Q: What does transition-state theory on RPBE//r²SCAN+rVV10 give for the reaction I* + H* → HI(g) (recombinative desorption) at the two atoms of one dimer (Ge-I and Sn-H) on otherwise Cl-terminated Ge(001)-(2×1) (lateral cell area of 2.56 nm²) (remark: r2SCAN+rVV10 missed its lab check on barriers; the products lie above the transition state)?
A: The log₁₀ of the first-order rate constant for barrier crossing at 300 °C, in s⁻¹ is 5.6, the log₁₀ of the first-order rate constant for barrier crossing at 400 °C, in s⁻¹ is 6.7 and the log₁₀ of the first-order rate constant for barrier crossing at 500 °C, in s⁻¹ is 7.5.

Q: What does DD-RSH-CAM give for Cd on Dy's site in Dy2O3 (Ia-3) (on the 8a site with 6 O neighbours at a mean 2.28 Å) (remark: this charge state isn't settled)?
A: The nearest-neighbour Cd–O distance, charge state +1 is 2.19 angstrom, the Cd off-site displacement, q = +1 is 0.31 angstrom, the nearest-neighbour Cd–O distance, charge state -1 is 2.32 angstrom, the Cd off-site displacement, q = -1 is 0.01 angstrom, the nearest-neighbour Cd–O distance, charge state -3 is 2.63 angstrom and the Cd off-site displacement, q = -3 is 0.77 angstrom.

Task: estimate the harmonic transition-state theory on r²SCAN+rVV10//rev-vdW-DF2 result for the reaction SiH2I2* → SiH2I* + I* on Si-terminated NbSi2(10-12) precovered with 9.1 Cl per nm² (1.53 nm² cell) (remark: the same calculation in rev-vdW-DF2 missed its lab check on clean surfaces' barriers; the surface itself rearranges; the layer rearranges into a lower form than its reference; it may split as it lands; the layer has a lower arrangement that the search missed; counts from the reactant's rearranged layer; the top may be too high, as its layer is in a higher form than the reactant's; the search may have missed a lower arrangement of the layer; may include a further rebuilding of the surface).
Answer: log10 of the forward rate constant in s⁻¹ at 200 °C -21.7, log10 of the forward rate constant in s⁻¹ at 300 °C -15.9 and log10 of the forward rate constant in s⁻¹ at 400 °C -11.7

Task: estimate the DD-RSH-CAM result for rhodium on the aluminum site in ordered Ga0.875Al0.125As (F-43m) (ordered alloy) (remark: a charge may not be stable).
Answer: lowest stable defect charge state -2 e

Task: estimate the LAK with a full core hole on r²SCAN geometries result for an O atom (neighbours Zn at 1.93 Å (which has 5 O), In at 2.06 Å (6 O), In at 2.07 Å (5 O)) in amorphous mixed oxide of indium, gallium and zinc in the atomic proportions 4:2:3 (defect-free quenched configuration #5, spectral broadening 1 eV, measured ZnO peak used as the energy calibration standard) (remark: not checked against measurements; a learned potential made the glass).
Answer: absolute height of the 1st of 3 peaks in the oxygen K-edge absorption spectrum 0.87 Mb, σ_abs at O K-edge peak 2 of 3 0.89 Mb and σ_peak (O K-edge XAS, peak 3 of 3) 0.69 Mb

Q: What does HSE06 on r²SCAN geometries give for an In atom (bonded to 5 O; 3.88 Å from the defect) at an O vacancy holding two H (charge +2; as one H on metal and a hydroxyl; the missing O was bonded to 4 In; nearest metals In at 1.9 Å, In at 2.0 Å, In at 2.4 Å, In at 2.6 Å and In at 3.3 Å) in amorphous indium-zinc oxide (2:1 In:Zn) (remark: such values missed their lab check, which had only other elements; a learned potential made the glass; includes a lasting rearrangement of the glass)?
A: The QCC C_Q for In-115 is 334 MHz.

Q: What does HSE06 on r²SCAN geometries give for an O atom (bonded to 2 Ga and 2 Zn at 1.85 to 2.15 Å) in amorphous gallium-zinc oxide (2:1 Ga:Zn) (no defects, quench #3) (remark: such values missed their lab check; a learned potential made the glass)?
A: The electric quadrupole coupling constant C_Q of the O-17 nucleus is -2.65 MHz.

Task: estimate the LDA result for polar Pca2₁ HfO2 with cation-site fractions of 6.25% Al and 6.25% Nb (0% biaxial strain relative to the polar phase's (001) plane, lowest-energy orientation for this phase, one Hf28Al2Nb2O64 SQS cell) (remark: not checked against measurements).
Answer: pseudocubic short-axis length 4.941 angstrom, middle pseudocubic lattice parameter 4.976 angstrom and longest pseudocubic axis 5.179 angstrom

Q: What does r²SCAN+rVV10 give for the etch step Cl2(g) → Cl (on 1 O and 1 Ti) + Cl (on 1 Ti), with the surface's Ti-O parted (Cl2 breaking its Cl-Cl bond) on adsorbate-free anatase TiO2(001) (A = 1.28 nm² per surface cell) (remark: the surface is metastable, as it has a lower form)?
A: The reaction ZPE change, ΔZPE_rxn (product minus separated reactants) is 0.04 eV.

Q: What does r²SCAN give for a fluorine interstitial adjacent to zirconium on the silicon site in alpha-quartz silicon(IV) oxide (most stable configuration of each charge state) (remark: the supercell may bias an open shell's anisotropy; not checked against measurements)?
A: The lowest principal value of the force dipole tensor at defect charge q = 0 (positive when it dilates the crystal) is 1.0 eV, the median of the three elastic dipole tensor eigenvalues for the defect with charge 0 (positive when the crystal tends to expand) is 8.9 eV and the P_1 in the 0 charge state (elastic dipole principal values ordered P_1 ≥ P_2 ≥ P_3, positive for dilatation of the crystal) is 11.7 eV.

Task: estimate the ωB97M-V//r²SCAN+rVV10 result for the reaction Hf* + 4 F* + 3 SiCl4(g) → Hf vacancy + HfFCl3(g) + 3 SiFCl3(g) at a top Hf atom (originally bonded to 6 F) on (-111) facet of HfF4 (A = 1.78 nm² per surface cell) (remark: r2SCAN+rVV10 missed its lab check on which materials etch).
Answer: ΔE_overall per atom removed 1.94 eV

Q: What does HSE06 give for titanium on the hafnium site adjacent to nitrogen on the oxygen site in hafnium(IV) silicate (I41/amd) (most stable configuration of each charge state) (remark: not checked against measurements)?
A: The ΔE_f (q = +1, E_F = E_VBM) at a hydrostatic volume change ΔV/V_0 = -1.5% is -78 meV, the ΔE_f (q = +1, E_F = E_VBM) at a hydrostatic volume change ΔV/V_0 = +1.5% is 52 meV, the change in defect formation energy at -2% biaxial strain in the (001) plane for charge state +1, with the Fermi level at the VBM is -302 meV, the change in defect formation energy at +2% biaxial strain in the (001) plane for charge state +1, with the Fermi level at the VBM is 146 meV, the formation enthalpy change of the defect in charge state +1 with uniaxial loading along [100] to -1% strain, preferred orientation, Fermi energy at the valence-band edge is -80 meV and the formation enthalpy change of the defect in charge state +1 with uniaxial loading along [100] to +1% strain, preferred orientation, Fermi energy at the valence-band edge is 33 meV.

Q: What does HSE06 ΔSCF on r²SCAN+rVV10 geometries give for a surface Si atom (bonded to 3 N, and to O of the adsorbate; 0.1 Å below the adsorbate-free surface's top heavy atom) beside reacted O3 (split into OH (with H from the slab, on Si), O (on Si) and O (on N)) on β-Si3N4(0001) with 6.0 Si-H and 6.0 NH per nm² (θ = 0.67 nm⁻²) (remark: its lab check passed, but had no case like this; other products may be lower)?
A: The binding energy E_b of the silicon 2p3/2 level with respect to the vacuum level of the surface without adsorbates (calibrated to one measured line) is 106.18 eV and the Si 2p3/2 binding energy shift relative to the substrate peak is 0.57 eV.

Task: estimate the PBE0-D3(BJ)//ωB97X-D3(BJ) result for gaseous W(CO)4(PMe3) (name: tetracarbonyl(trimethylphosphine)tungsten) (remark: not checked against measurements).
Answer: vertical ionisation energy (VIE) 7.45 eV, adiabatic IP 7.28 eV, vertical electron affinity (VEA) 1.41 eV, adiabatic electron affinity E_ea 1.64 eV and negative-ion vertical detachment energy 1.91 eV

Q: What does r²SCAN with HSE06 band edges give for erbium on the beryllium site in bromellite (beryllium monoxide) (Δμ_Er = 0 eV, Δμ_Be = 0 eV, relative to the elemental phases) (remark: an unsure finite-size correction; the guest's 4f shell is frozen; not checked against measurements)?
A: The formation energy in the -3 charge state with the Fermi level at the valence band maximum is 32.83 eV, the formation energy in the -4 charge state with the Fermi level at the valence band maximum is 42.79 eV and the formation energy in the -5 charge state with the Fermi level at the valence band maximum is 52.36 eV.

Q: What does HSE06 at r²SCAN's lattice give for nitrogen on the oxygen site adjacent to hafnium on the lanthanum site in hexagonal lanthanum(III) oxide (q = 0, 4-fold coordinated O site, C3v symmetry)?
A: The N-Hf bond distance at the defect site is 1.944 angstrom.